Simulation summary

With G₀W₀@r2SCAN, we obtain for TiP2S6 (space group Fdd2) a quasi-particle gap from single-shot GW of 2.47 eV. With G₀W₀@r2SCAN, we obtain for Mo2ZrO8 (space group P-3m1) a quasi-particle gap from single-shot GW of 5.33 eV. Calculations on defect chalcopyrite Ga2ZnS4 (space group I-4) with G₀W₀@r2SCAN yield a quasi-particle gap from single-shot GW of 4.03 eV. With G₀W₀@r2SCAN, we obtain for Tl3NbS4 (space group I-43m) a quasi-particle gap from single-shot GW of 3.49 eV. Experimentally, Tl3NbS4 (I-43m) has an optical gap of 2.5 eV (optical transmittance edge).